Calculated properties

Within DD-PBE0 on HSE06 geometries, the O–Ti complex (O_{N}–Ti_{Al}) in wurtzite aluminium nitride (charge 0, spin 1, about Cs symmetry, nucleus: Al with 3 N at 1.85 to 1.88 Å and 1 O at 1.86 Å, 3.18 Å from the atom with the most spin, mean of 2 alike) is found to have an e²qQ/h of ²⁷Al of 9.63 MHz and a site spin magnetisation (Voronoi-cell integration) of 0.007 electrons.